SCAN predicts that a Mo-for-Ta substitution (MoTa) (site 2 of 2) in tetragonal Ti3Ta2NbRu6 (P4mm) (1-in-4 replacement) has a density of states within about 0.4 eV of the Fermi level of 0.755 states/eV per atom. MEAM (force field) gives monoclinic MnCo3Ni6 (P2_1/m) an elastic Debye temperature of 465.8 K. HSE06 predicts that rhombohedral Na2WO4 (R-3) has a computed band gap of 6.23 eV. HISS gives a Sn-for-Zn substitution (SnZn) in tetragonal AuCu3Zn4 (P4/mmm) (1-in-16 replacement) (remark: doubtful: it relaxed to a cell whose proportions differ from the given one's by over 8%) a density of states within about 0.4 eV of the Fermi level of 0.195 states/eV per atom.